DFT results

low-density amorphous InGaZnO4 (5.53 g/cm³), O atom (bonded to 2 In and 1 Zn; 3.09 Å from the defect) at an O vacancy (charge +2; the missing O was bonded to 3 In and 1 Zn; nearest metals In at 2.2 Å, In at 2.4 Å, In at 2.8 Å, In at 3.3 Å and Zn at 3.5 Å) by DFT (r2SCAN) (remark: not checked against measurements; a learned potential made the glass; includes a lasting rearrangement of the glass; without the cell's charged background, about 0.2 eV higher per unit of positive charge; with the core hole its sign may differ) -> initial-state contribution to the O 1s binding energy shift from the average over O atoms in the defect-free film -0.02 eV, initial-state ΔBE(O 1s) vs. the same atom without the defect 0.17 eV